{"formula": "Fe₂AsI", "sg": "R3m, No. 160", "xc": "DFT-PBEsol", "remark": "doubtful", "density of electronic states g(E) within roughly 0.2 eV on either side of the Fermi level [states/eV per atom]": 1.029}
{"formula": "MoRh8", "sg": "I4/mmm", "xc": "PET-OMAD-S (machine-learned potential)", "K_0 [GPa]": 277}
{"formula": "C15b MgYNi₄", "case": "uniaxial strain ε = +2% along [110]", "xc": "DFT-PBEsol", "density of electronic states g(E) within roughly 0.2 eV on either side of the Fermi level [states/eV per atom]": 0.864, "E_strain [meV per atom]": 2.658, "uniaxial stress (+ tensile, − compressive) [GPa]": 3.202}
{"formula": "SrMgAg₂Au₃", "sg": "C2, No. 5", "xc": "DFT-HSE06", "density of electronic states g(E) within roughly 0.2 eV on either side of the Fermi level [states/eV per atom]": 0.318}
{"formula": "UCo2Ni2In", "sg": "P-4m2", "xc": "DFT-r2SCAN", "volumetric mass density [g/cm3]": 11.82, "average distance from each atom to its closest neighbor [angstrom]": 2.561, "a-axis length [angstrom]": 4.889, "unit cell dimension c [angstrom]": 6.912}
{"formula": "gallia (Ga₂O₃)", "sg": "Pnma, No. 62", "case": "uniaxial strain ε = +2.25% along [100]", "xc": "r2SCAN+D3(BJ)", "conduction-band effective mass [mₑ]": 0.26, "expt.": "unstrained Ga2O3 (β, C2/m): electron mass 0.28 m_e"}
{"formula": "FePt₂Co", "sg": "Pmmm, No. 47", "xc": "DFT-HSE06", "lowest optical phonon frequency at Γ (imaginary shown as negative) [1/cm]": 66.62}
{"formula": "TaNi", "sg": "Pmma, No. 51", "xc": "DFT-PBEsol", "speed of sound (shear waves, polycrystal) [km s⁻¹]": 2.095, "Debye temperature derived from elastic moduli [K]": 293.0}
{"formula": "Cs₂TlAlCl₆", "sg": "Fm3̄m, No. 225", "case": "(111) in-plane biaxial strain of -0.75%", "xc": "DFT-PBEsol", "atomic volume [Å³/atom]": 30.1}
{"formula": "Fe5CoRh2", "sg": "I4/mmm", "case": "-0.75% biaxial strain in the (001) plane", "xc": "HISS", "atomic volume [Å³/atom]": 12.9}
{"formula": "bismuth selenide chloride (BiSeCl)", "sg": "P2₁/m, No. 11", "xc": "rev-vdW-DF2", "calculated minimum direct band gap [eV]": 1.514}
{"formula": "C10H6O6", "sg": "C2/c", "case": "at 3 GPa", "xc": "DD-PBE0", "calculated minimum direct band gap [eV]": 4.079}
{"formula": "TaNi2Si2", "sg": "I4/mmm", "xc": "DFT-r2SCAN", "atomic volume [Å³/atom]": 12.6}
{"formula": "Bi3As5Te6", "sg": "Pm", "case": "+1% biaxial strain in the (001) plane", "xc": "DFT-PBEsol", "calculated electronic band gap [eV]": 0.00}
{"formula": "RuAu₃Al₄", "sg": "P4/mmm, No. 123", "xc": "MACE-MPA-0 (machine-learned potential)", "lowest optical phonon frequency at Γ (imaginary shown as negative) [1/cm]": -27.62}
{"formula": "Mn₂Fe₃Pt₂Pd", "sg": "Pmm2, No. 25", "xc": "DFT-PBEsol", "remark": "not the ground state", "formation enthalpy [eV per atom]": -0.04}